First-principles data

optB88-vdW run on SrHfPd2 [P4/mmm], (110) surface, 7.2 Å film finished: electronic density of states near the Fermi level (within about 0.2 eV) = 0.563 states/eV per atom
hybrid DFT (HSE06) run on LaCuS2 (11-20) [No. 156], film thickness 10.1 Å finished: ionization energy = 4.78 eV
hybrid DFT (HSE06) run on YMnGe (101) [No. 129], film thickness 10.3 Å (remark: doubtful) finished: work function Φ = 4.19 eV
DFT-LDA run on TiCu7Au2 [No. 12] (remark: doubtful: it includes the strain energy of another functional's geometry) finished: enthalpy of mixing ΔH_mix from the C2/m end members TiAu9 and TiCu9 = -1.369 meV atom⁻¹
rev-vdW-DF2 run on LiC12 [No. 191], 2D sheet, number of layers: 1 finished: electronic density of states near the Fermi level (within about 0.2 eV) = 0.169 states/eV per atom
DFT (r2SCAN) run on Ni2Cu7 [No. 189], neutral copper-on-nickel antisite, cell size N_atoms = 27 finished: electronic density of states near the Fermi level (within about 0.4 eV) = 0.541 states/eV per atom
DFT (r2SCAN) run on Mg3IrGa3Ge2 (10-10) [No. 189], film thickness 11.8 Å finished: theoretical band gap = 0.00 eV
MACE-MPA-0 (machine-learned potential) run on Y5TaNbO12 [No. 5] finished: shear sound speed (polycrystalline) = 3.228 km/s, Debye temperature from elastic constants = 449.2 K